Q: What does PBE give for Al3CuTi(11-20) [P3m1, no. 156] (thickness t = 4.2 Å)?
A: The E_vac − EF is 4.21 eV.

Task: estimate the PBEsol result for a thin (010)-oriented layer of CsRb (thickness: approx. 13 Å, indexing: ordered cell, substitution: K for outermost Cs).
Answer: E_vac − EF 2.32 eV

Task: estimate the PBE result for the (010) surface of FeB-type TiSi [Pnma] (7.3 Å film).
Answer: E_vac − EF 3.95 eV

Task: estimate the PBEsol result for silicon carbide(10-10) [P6_3/mmc, no. 194] (thickness t = 4.9 Å).
Answer: E_vac − EF 5.85 eV
Measurements on SiC (phase not stated) find a work function of 3.5 eV (effective Richardson value, thermionic emission).

Task: estimate the vdW-DF2 result for rock-salt titanium monocarbide(110) [Fm-3m, no. 225] (thickness t = 6.1 Å).
Answer: E_vac − EF 3.75 eV
Experimentally, it has a work function of 3.7 eV ((110) face).

Q: What does r²SCAN give for a thin (001)-oriented layer of AlCo2Cu (slab thickness of about 8 Å, surface indexed in the ordered cell) (remark: doubtful)?
A: The E_vac − EF is 4.68 eV.

Q: What does PBE give for a thin (0001)-oriented layer of elemental silver (thickness ~7 Å, Au replacing the outermost Ag atoms)?
A: The E_vac − EF is 5.16 eV.

Task: estimate the PBEsol result for AsMo2P3Ta2(010) [Cm, no. 8] (thickness t = 5.0 Å).
Answer: E_vac − EF 4.62 eV